[DFT-r2SCAN] tetragonal AlNi4PPd [P4/mmm, no. 123], Ge substituting for Al (Ge(Al)), 1 in 4: lattice constant a = 3.628 Å, lattice constant c = 6.339 Å, mean distance from the doped site to its 12 nearest neighbours = 2.603 Å, change in volume per atom = 0.272 %
[DFT-r2SCAN] monoclinic Ag5Al6 [C2/m, no. 12], Ge substituting for Al (Ge(Al)) (next to 2 Ag and 10 Al), 1 in 18: lattice constant a = 9.299 Å, lattice constant b = 2.881 Å, lattice constant c = 13.54 Å, mean distance from the doped site to its 12 nearest neighbours = 2.879 Å, change in volume per atom = 0.393 %
[DFT-r2SCAN] cubic F6NaRb2Tl [Fm-3m, no. 225], In substituting for Tl (In(Tl)), 1 in 4: lattice constant a = 8.763 Å, mean distance from the doped site to its 6 nearest neighbours = 2.083 Å, change in volume per atom = -1.085 %
[DFT-HSE06] zinc-blende ZnS [F-43m], Co substituting for Zn, 6.25% Co: lattice constant a = 5.422 Å, mean distance from the doped site to its 4 nearest neighbours = 2.332 Å, change in volume per atom = -0.156 %